Computed values

Li(110)/TaB(101) interface by r2SCAN+rVV10 → work of separation W_sep 2.26 J/m^2, metal–substrate work of adhesion W_a (not exceeding 2σ_metal) 1.10 J/m^2, Young contact angle θ_Y 0 deg, interfacial distance 1.64 Å
Sn(100)/Sn-terminated SrSnO3(010) interface by r2SCAN+rVV10 with HSE06 band edges → electron injection barrier 0.71 eV
tetragonal MoO2(100) contact on AlN(11-20) by r2SCAN+rVV10 with HSE06 band edges (remark: this method failed a lab check: a barrier's change between two metals on one substrate) → electron injection barrier 3.41 eV, hole injection barrier 2.23 eV
a-Al2O3 covered by crystalline Nb3HfC4, with 2 O/nm² at the interface by DFT-r2SCAN (remark: a learned potential made the glass; this method failed its lab check) → effective work function (EWF) 5.200 eV